Simulation summary

* Mo0.233Ta0.767B in Cmcm, random alloy: DFT (r2SCAN) mean atomic volume 11 A^3/atom
* CdXeF10B2 in P2_1/c, #14: r2SCAN+rVV10 energy of exfoliation 19.4 meV/Å^2, E_exf per atom 27 meV per atom, single-layer ionisation potential 8.71 eV
* LiN3 in C2/m, #12, oxygen at the nitrogen position (O_N), lattice site 4i, frac. coords [0.38, 0, 0.26]: r2SCAN with HSE06 band edges (+/0) defect level above the top of the valence band 1.78 eV, donor ionization energy (+/0) 3.24 eV, acceptor ionization energy (0/-) 2.30 eV, (0/-) defect level below the bottom of the conduction band 2.72 eV, (-/2-) defect level above the top of the valence band 4.63 eV, (-/2-) defect level below the bottom of the conduction band 0.39 eV
* RhGa3 in P42/mnm, (111) surface, ending in half a plane of Ga over Ga: DFT (r2SCAN) specific surface energy 0.9 J m⁻²